{"compound": "Bi1 Li1 Te2", "space_group": "P3m1, no. 156", "method": "r²SCAN+rVV10", "volume per atom [Å³/atom]": 32}
{"compound": "TaNbN2Cl2", "space_group": "P21/m", "method": "r²SCAN+rVV10", "spectral width of the hyperbolic region [eV]": 0.63, "chroma √(a*² + b*²)": 1, "L* colour parameter": 61, "a* (redness/greenness)": -1, "b* component in CIE L*a*b* color space": -1, "planar-surface αs [%]": 71}
{"compound": "H2 Si1", "space_group": "Pnma, no. 62", "method": "the Bethe-Salpeter equation (on r²SCAN's bands)", "Eb^BSE (lowest singlet exciton) [eV]": 0.861, "first bright exciton energy above S1 [meV]": 11, "total oscillator strength per unit volume of the lowest-energy bright exciton [per nm³]": 10.76, "lowest bright exciton oscillator strength for optimally polarised light [per nm³]": 32.3, "energy of the lowest singlet exciton relative to the lowest triplet [meV]": 281.9}
{"compound": "TaPt2", "space_group": "Cmcm", "method": "r2SCAN", "mass density [g cm⁻³]": 19.62, "decomposition energy (negative if stable) [meV atom⁻¹]": -77, "E_coh [eV/atom]": 7.26, "density of states at the Fermi energy [per eV per atom]": 0.35}
{"compound": "In2Se3", "space_group": "C2", "experimental value": "In2Se3 (phase not stated): band gap 1.3 eV", "method": "HSE06 with spin-orbit coupling", "fraction of the CBM spin texture along a single axis (HSE06) [%]": 63, "HSE06 spin-splitting energy ΔE at the CBM [meV]": 1, "HSE06 band gap including spin-orbit coupling [eV]": 1.08, "VBM spin splitting (HSE06) [meV]": 8, "HSE06 conduction-band-edge Rashba constant [eV Å]": 0.15, "overall weight of one spin axis in the CB-edge spin texture with the HSE06 hybrid functional [%]": 51}
{"compound": "tellurium dichloride (TeCl2)", "space_group": "Pnn2, no. 34", "method": "r²SCAN+D4", "E_f [eV/atom]": -0.5}
{"compound": "CoNi3P12", "space_group": "R-3", "method": "r2SCAN", "volume per atom [Å³/atom]": 15}
{"compound": "Be1 Cl1 I1", "space_group": "Pbam, no. 55", "method": "r²SCAN+rVV10", "volume per atom [Å³/atom]": 30}